formula; space group; system; method; ionization potential (IP) [eV]
As2 Ba1 Hg1 Sr1; P3m1; (11-20)-oriented surface, t_film = 4.6 Å; DFT-PBEsol; 3.96